Simulation summary

## Ag3 Fe1 O4 (I4̄2m)
r2SCAN+U results
density: 6.27 g/cm³